Computed values

- titanium arsenide in P6_3/mmc, uniaxial strain ∥ [1-100]: -1.5%, transverse dimensions constant: DFT (PBEsol) mean density of states in a window of roughly ±0.2 eV centred on EF 0.447 states/eV per atom
- In3TeSeS in Cm: PBE+D3(BJ) volume 30.7 Å3/atom